DFT results

We ran r2SCAN meta-GGA on a neutral missing O atom (next to 1 Mo and 1 V) in TiV2MoO10 (titanium vanadium molybdenum oxide) (P4, No. 75) (28-site supercell) and found that its net spin magnetic moment per cell is 2 μ_B.
We ran DFT (PBEsol) on the (101) surface of Ca3Ga2O6 (I4/mmm) (3.7 Å film) and found that its ionization potential is 5.64 eV.